Q: What does r2SCAN give for a neutral Pt-site vacancy (V_Pt) (site 3 of 3) in trigonal Pt3 S1 Se7 Sn1 in P3m1, no. 156 (48-atom supercell, elemental reference states) (remark: doubtful: it includes the strain energy of another functional's geometry)?
A: The E_form is 3.6 eV.

Task: estimate the PBEsol result for a (001)-oriented surface of NaCl-type ThC (t_film = 7.9 Å).
Answer: work function 2.9 eV